compound	space group	case	method	remark	result	lab value
AlInP2	Cm	-	GFN1-xTB (tight binding)	-	enthalpy of mixing ΔH$_{mix}$ from the P63mc end members InP and AlP -217.1 meV per atom	-
(11$\bar{2}$0)-oriented Ge$_{3}$C surface	R3m	7.1 Å thick	DFT (LDA)	-	vacuum work function 4.51 eV	-
roquesite (copper indium sulfide)	-	(110) facet, 5.9 Å thick	DFT-HSE06	-	EA 3.98 eV	CuInS2 (chalcopyrite, I-42d): electron affinity 4.04 eV
(11$\bar{2}$0)-oriented Cr$_{2}$NCl surface	P3m1	7.8 Å thick	DFT-PBE	doubtful	DOS near E$_{F}$ (about ±0.2 eV) 0.782 states/eV per atom	-